{"formula": "yttrium cobalt rhodium silicide YCoRhSi2", "sg": "I-4m2, #119", "xc": "DFT-r2SCAN", "colour CIELAB (L*)": 73, "colour CIELAB (a*)": 4, "colour CIELAB (b*)": 3, "colour CIELAB (C*)": 4}
{"formula": "intermetallic La4CuIn12", "sg": "Im-3m, #229", "xc": "DFT-r2SCAN", "colour CIELAB (L*)": 87, "colour CIELAB (a*)": 0.00, "colour CIELAB (b*)": 6, "colour CIELAB (C*)": 6}